Computed values

- GeSi5N8 (space group Pm), +3.38% shear strain between [001] and [010]: PBE0@PBE calculated band gap 6.16 eV